r²SCAN+rVV10 predicts that O<sub>2</sub>Sb<sub>2</sub>Sr<sub>3</sub>Te<sub>4</sub> (C2/m) has a net moment of 0.00 μB/atom. r²SCAN+rVV10 gives BNi<sub>4</sub>Y (P6/mmm) a net moment of 0.00 μB/atom. DFT (r2SCAN) gives Al<sub>2</sub>SiTc<sub>2</sub> (P-3m1) a net moment of 0.24 μB/atom. DFT (r2SCAN) gives Al<sub>3</sub>Pt<sub>17</sub>Tm<sub>4</sub> (Pmmm) (remark: 4f moments left out) a net moment of 0.00 μB/atom. r²SCAN+rVV10 predicts that GePb<sub>2</sub>S<sub>4</sub> (P2<sub>1</sub>) has a net moment of 0.00 μB/atom. DFT (r2SCAN) gives Ca2Mg2GeSi (P4mm) a net moment of 0.00 μB/atom. DFT (PBEsol) predicts that BiCaTbTe (P4/mmm) (remark: 4f moments left out) has a net moment of 0.00 μB/atom. DFT (r2SCAN) gives triiron silicide (Fm-3m) a net moment of 1.64 μB/atom. Experimentally, it has a saturation moment per atom of 1.15 μB (D0_3, polycrystal, 300 K, MPMS magnetometry). r²SCAN+rVV10 predicts that AsTeTh (P4/nmm) has a net moment of 0.00 μB/atom. DFT (r2SCAN) gives C<sub>2</sub>PaSm (R-3m) (remark: 4f moments left out) a net moment of 0.00 μB/atom. DFT (r2SCAN) predicts that LuAu3 (Pmmn) has a net moment of 0.00 μB/atom. DFT (r2SCAN) gives IrMgPt<sub>6</sub> (Fm-3m) a net moment of 0.00 μB/atom. r²SCAN+rVV10 gives Li<sub>2</sub>P<sub>2</sub>Th (P-3m1) a net moment of 0.00 μB/atom. DFT (r2SCAN) gives BaFNbO<sub>3</sub> (Cmc2<sub>1</sub>) a net moment of 0.00 μB/atom. DFT (r2SCAN) gives sodium magnesium hydride (R-3c) a net moment of 0.00 μB/atom. DFT (r2SCAN) gives GaRhTi (F-43m) (remark: the magnetic order is undecided) a net moment of 0.49 μB/atom. DFT (r2SCAN) predicts that Li5P2 (R-3m) has a net moment of 0.00 μB/atom. r²SCAN+rVV10 predicts that NbO2I (Pnma) has a net moment of 0.00 μB/atom. DFT (r2SCAN) gives BaO<sub>3</sub>Pb<sub>2</sub> (R-3m) a net moment of 0.00 μB/atom. DFT (r2SCAN) gives AuH<sub>6</sub>Na<sub>2</sub> (Fm-3m) a net moment of 0.00 μB/atom. DFT (r2SCAN) predicts that ClLiMg<sub>3</sub>S<sub>3</sub> (P4/mmm) has a net moment of 0.00 μB/atom. DFT (r2SCAN) predicts that CsNaAc2O4 (P63/mmc) has a net moment of 0.00 μB/atom. DFT (r2SCAN) gives CaMgN<sub>4</sub>Zr<sub>2</sub> (I-4m2) a net moment of 0.00 μB/atom. DFT (r2SCAN) gives magnesium thioindate (P-3m1) a net moment of 0.00 μB/atom.